cubic diamond (C), mercury on a lattice site, charge +1, spin 3/2, about Td symmetry, nucleus: C with 4 C at 1.52 to 1.54 Å, 3.66 Å from the atom with the most spin, mean of 12 alike by HSE06 => isotropic ¹³C hyperfine coupling a 2.25 MHz, axial ¹³C hyperfine coupling b (A∥ = a + 2b) 0.56 MHz, net spin on the atom (in its Voronoi cell) 0.010 electrons, net s spin on the atom (in its PAW sphere) 0.001 electrons, net p spin on the atom (in its PAW sphere) 0.007 electrons
4H-SiC, aluminum-on-silicon substitution neighboring a fluorine-on-carbon substitution, 4H polytype, charge +1, spin 1/2, on the hexagonal site of Si and the quasi-cubic site of C, about Cs symmetry, nucleus: C with 4 Si at 1.83 to 1.90 Å, 1.83 Å from the atom with the most spin, mean of 2 alike by HSE06 (remark: this charge is never the stable one) => isotropic ¹³C hyperfine coupling a 6.80 MHz, axial ¹³C hyperfine coupling b (A∥ = a + 2b) 2.56 MHz, net spin on the atom (in its Voronoi cell) 0.028 electrons, net s spin on the atom (in its PAW sphere) 0.001 electrons, net p spin on the atom (in its PAW sphere) 0.008 electrons